DFT results

SG4 predicts that MgZnSn2Sb4 (magnesium zinc tin antimonide) (I-4) (remark: doubtful: the gap is so narrow that the bands may be crossed or inverted) has a calculated bandgap of 0.09 eV.
DFT-r2SCAN predicts that Ti4Rh4Bi3As (titanium rhodium bismuth arsenide) (P-43m) has a strong-absorption edge at α = 10 × 10⁴ cm⁻¹ of 1.676 eV, a reflectance at 589 nm of 60.08 %, a 589 nm refractive index of 6.159, an imaginary refractive index (589 nm) of 3.234 and an imaginary refractive index (193 nm) of 2.198.
DFT-PBEsol gives ZrTiSi (zirconium titanium silicide) (I4/mmm) an average DOS within approximately ±0.2 eV of the Fermi level of 0.873 states/eV per atom, an isotropic shear modulus μ (Hill approximation) of 70.25 GPa, a Hill Young's modulus E_H of 180.8 GPa, a C11 of 188.4 GPa, a C12 of 141.4 GPa and a C13 of 78.24 GPa.
DFT-PBEsol predicts that SrLa2SnO6 (strontium lanthanum tin oxide) (R3) (remark: doubtful) has a hole effective mass (harmonic mean over directions) of 1.684 m_e.
LAK predicts that intermetallic PdIn (Pm-3m) (biaxially strained by +3% in the (111) plane) (remark: doubtful) has an average Fermi velocity of 10.18 10⁵ m/s and an E_strained − E_unstrained of 15.25 meV per atom.
DFT-r2SCAN predicts that Sr2CaHf3O9 (strontium calcium hafnium oxide) (Pm) (remark: doubtful) has a heat of formation of -3.64 eV atom⁻¹.
DFT-PBEsol predicts that MnP (manganese monophosphide) (Pnma) has a lattice parameter a of 5.144 Å, a cell parameter along the b axis of 3.073 Å, a unit-cell parameter c of 5.797 Å, a mass density of 6.226 g/cc and an average nearest-neighbor distance ⟨d_NN⟩ of 2.242 Å. Measurements on MnP (Pnma) find a = 5.91 Å (oP8, on the paper's own axes) and a density of 5.706 g/cm³ (X-ray).
DFT-PBEsol predicts that Ni3Ge (P63/mmc) has an average DOS within approximately ±0.2 eV of the Fermi level of 0.665 states/eV per atom.
DFT-r2SCAN predicts that Li2RuO3 (lithium ruthenate) (Immm) has a volume of 8.7 A^3/atom.
MACE-MPA-0 (machine-learned potential) predicts that YbI2 (ytterbium diiodide) (Pnnm) has an isotropic shear modulus μ (Hill approximation) of 9.72 GPa, a Hill Young's modulus E_H of 24.76 GPa, a ν_VRH of 0.274, a longitudinal wave velocity of the polycrystalline aggregate of 2.336 km s⁻¹, a polycrystalline transverse sound velocity of 1.304 km s⁻¹ and a θ_D from elastic constants of 125.0 K.
PBEsol+SOC gives intermetallic Sr3ScPt4 (P4/mmm) (remark: doubtful) an average DOS within approximately ±0.2 eV of the Fermi level of 0.448 states/eV per atom.
rVV10 gives CH4N2O (Pnma) a volume of 8.1 A^3/atom.
DFT-r2SCAN gives PbBi2HfO6 (lead bismuth hafnium oxide) (R3) (in the unit cell of CaBi2HfO6) a C33 of 77.12 GPa, a C44 of 32.43 GPa and a ν_VRH of 0.441.
r2SCAN+D3(BJ) gives NbMoS4 (niobium molybdenum sulfide) (R3m) (at 4.5 GPa) a (V − V_0)/V_0 of -6.977 %.
DFT-HSE06 gives intermetallic In5MnPt6 (Immm) a calculated bandgap of 0.00 eV.
DFT-PBEsol gives intermetallic MnAuIn (I4mm) a volume of 17.3 A^3/atom.